First-principles data

At the DFT (PBEsol) level, Mn at the Fe position in La2FeAlO6 (C2/m, monoclinic) (1 in 4) (remark: not the ground state) shows a total spin moment m_s of the cell of 13 μB and a highest spin magnetic moment among all atomic sites of 3.743 μB.